DFT results

CdHg₆S₈Zn (P4̄2m), point defect Zn_Hg[0] (site 3 of 3), pure-element reservoirs, 32-atom supercell by r2SCAN+SOC (remark: doubtful: it includes the strain energy of another functional's geometry) => E_f -1.23 eV
F₆HfK₂ (P6̄2m) by DFT (PBEsol) => c44 18.11 GPa, Poisson's ratio (Voigt–Reuss–Hill average) 0.302, aggregate compressional wave velocity V_P 4.260 km s⁻¹, aggregate shear-wave velocity V_S 2.270 km s⁻¹, Debye temperature from elastic constants 316.4 K
Cu₃Pt (P6₃/mmc), point defect Ga_Pt, 25% Ga doping by r2SCAN meta-GGA => mean density of states in a window of roughly ±0.4 eV centred on E_F 0.331 states/eV per atom
IrNaS₂ (P3̄m1), (112̄0)-oriented surface, d_slab = 3.6 Å by DFT (PBEsol) => surface energy 0.92 J/m²
Cd₈SeTe₇ (P3m1), point defect P_Te (site 1 of 7), 1/21 substitution by vdW-DF3-opt2 => substitution energy 1.41 eV
Pt3Ni4 (R-3m) by DFT (PBEsol) => aggregate shear-wave velocity V_S 2.348 km s⁻¹, Debye temperature from elastic constants 336.4 K
BPt₂ (Fddd) by r2SCAN-L => mean density of states in a window of roughly ±0.4 eV centred on E_F 0.295 states/eV per atom
Ca4Ni3Bi8 (P-4m2), neutral Ca vacancy (11-fold site), 30-atom cell by r2SCAN+rVV10 => mean density of states in a window of roughly ±0.4 eV centred on E_F 0.589 states/eV per atom